With HSE06 hybrid DFT, we obtain for YFeSiO5 [C2/c] a calculated band gap Eg of 3.41 eV.